DFT results

[r2SCAN] Al₃Pm (P6₃/mmc, No. 194): λ⟨ω²⟩ (r2SCAN) = 215 meV², ω_log (r2SCAN) = 21.8 meV
[rev-vdW-DF2] Ge2Se3 (P-3m1): atomic volume = 22.3 Å^3/atom
[r²SCAN+rVV10] Mo5Cr11 (Pm): formation energy = 0.12 eV atom⁻¹
[HSE06+D3] 4H-CdBr₂: total magnetic moment per atom = 0.00 μB per atom
[r2SCAN] KCuZrS3 (Cmcm), (001) surface: E_surf = 0.51 J m-2
[Boltzmann equation in r²SCAN+U, with Cu's mass set to 300] Sr3CuMnO6 (C2/c), temperature: 300, grain: 50, mass of: Cu, mass: 300.0 (remark: without scattering by spins): lattice thermal conductivity along the b axis at 300 K (BTE, r2SCAN+U) with the atomic mass of one element modified = 3.00 W/(m K), κL along c at 300 K (r2SCAN+U BTE, modified mass for one element) = 4.49 W/(m K), orientation-averaged lattice thermal conductivity κ_lat with boundary scattering in 50 nm grains and a modified mass for one element (r²SCAN+U, BTE, T = 300 K) = 2.16 W/(m K)
[r2SCAN] ZnCa₃O (Pm3̄m, No. 221): formation energy = -1.34 eV atom⁻¹
[r2SCAN] Er2Rh3Si (R-3m): shear modulus μ = 63 GPa, Young's modulus = 167 GPa